monoclinic HfO2 (space group P21/c), interstitial Ti, net spin 1 μB at charge -1 and 0 μB at charge -2; HSE06 + one-dimensional multiphonon theory (remark: such values missed their lab check badly, and real capture can be far faster); electron trapping cross-section at 300 K, direct multiphonon mechanism, trap charge -1 before capture 7.8e-18 cm²; electron trapping cross-section at 150 K, direct multiphonon mechanism, trap charge -1 before capture 7.6e-19 cm²; electron trapping cross-section at 450 K, direct multiphonon mechanism, trap charge -1 before capture 2.4e-17 cm²; direct multiphonon rate coefficient for electron capture at T = 300 K into the defect with initial charge q = -1 7.3e-11 cm³/s; local Arrhenius activation energy of the electron-capture cross-section σn at about 300 K, trap charge -1 before capture 0.08 eV